Calculated properties

crystal; space group; case; method; ΔH at tensile strain ε = 1% [meV per atom]; ΔH at tensile strain ε = 2.5% [meV per atom]; ΔH at tensile strain ε = 5% [meV per atom]; ΔH at tensile strain ε = 7.5% [meV per atom]; ΔH at tensile strain ε = 10% [meV per atom]; ΔH at tensile strain ε = 12.5% [meV per atom]
Al₃Sc; Pm3̄m; L12 structure, P = 8 GPa held constant, [111] uniaxial tension, other stresses relaxed, stress and strain zeroed at the hydrostatic state; r²SCAN; 1.2; 7.4; 27.9; 58.9; 98.6; 145.5